Computed values

With DSH, we obtain for a neutral cadmium self-interstitial in Pb<sub>2</sub>CdSe<sub>3</sub> (lead cadmium selenide) (space group No. 164) (24-atom cell) a theoretical widest gap near the Fermi level of 0.388 eV and a theoretical gap between filled and empty levels of 0.388 eV.